Computed values

formula	space group	system	functional	remark	result	experiment
NiPt2Cr	I-4m2	Au dopant on a Ni site, 1-in-8 replacement	PBEsol+DMFT	-	largest long-lived d-shell local moment in the paramagnetic state 2.911 μ_B; maximum equal-time d-shell moment 3.336 μ_B	-
ordered PdGa0.25Al0.75	R3	neutral Ga vacancy, 32-atom supercell, referenced to the pure elements	PBEsol	-	formation enthalpy 2.46 eV	-
Sr2Au3Zn4Sn	P-4m2	-	PET-OMat-S (machine-learned potential)	-	Hill-averaged shear modulus GH 16.27 GPa; Hill-averaged Young's modulus 44.72 GPa; single-crystal elastic constant C11 75.37 GPa; single-crystal elastic constant C12 44.91 GPa; single-crystal elastic constant C13 51.48 GPa; single-crystal elastic constant C33 89.41 GPa	-
CdC4N2H4Cl2	C2/m	(100) surface, 11.5 Å film	LDA	doubtful: it includes the strain energy of another functional's geometry	specific surface energy 0.17 J m⁻²	-
In5GaP2Sb4	Pmm2	neutral In vacancy (site 5 of 5), 24-atom cell, from the pure elements	r2SCAN+D3(BJ)	-	formation enthalpy 3.12 eV	-
Ni3Ru4Mo	Pmm2	-	PET-OMat-S (machine-learned potential)	-	V/N 13.0 A^3/atom	-
Ga2InTe4(1 0 1) surface	I-42m	10.9 Å thick	PBEsol	-	EA 4.56 eV	-
ordered Sn0.1875Si0.3125Ge0.5	I-4	-	PBEsol	doubtful: it relaxed to a cell whose proportions differ from the given one's by over 8%	computed largest energy gap near the Fermi level 0.362 eV; computed energy gap between occupied and unoccupied states 0.362 eV	-
HfPbK2Se4	P2/m	neutral K on the Pb site, cell size N_atoms = 32	LDA	doubtful	net spin magnetization integrated over the cell 0.000 μ_B; largest on-site spin moment 0.000 μ_B	-
MgFe2O4	P2/m	-	HSE06	-	computed largest energy gap near the Fermi level 4.176 eV; computed energy gap between occupied and unoccupied states 4.176 eV; largest on-site spin moment 3.803 μ_B	MgFe2O4 (spinel, Fd-3m): ordered moment = 2.48 μB (for Fe, Fe3+ on octahedral B site, 14 mol% Mg on A sites, neutron diffraction)
ordered Cd0.8Mg0.2Se0.2Te0.8	P1	-	PBEsol	-	V/N 32.8 A^3/atom	-
Sn2Al3RhY3(10-10) surface	P-62m	6.2 Å thick	vdW-DF3-opt2	doubtful: it includes the strain energy of another functional's geometry	specific surface energy 1.24 J m⁻²	-
ordered Ga0.5Al2.5N2P	P3m1	neutral Al on the P site (next to 4 Al), 36-atom supercell, referenced to the pure elements	LDA	doubtful: it includes the strain energy of another functional's geometry	formation enthalpy 2.29 eV	-
ZnRu2V	Immm	-	r²SCAN	-	Debye temperature from elastic constants 434.4 K	-
SnHfS4	C2/m	Sb dopant on a Sn site, 1-in-6 replacement	r2SCAN+D3(BJ)	-	substitutional energy 0.79 eV	-
A15 Cr3Si	-	As dopant on a Cr site, 1-in-24 replacement	r²SCAN	-	electronic density of states near the Fermi level (within about 0.4 eV) 0.689 states/eV per atom	-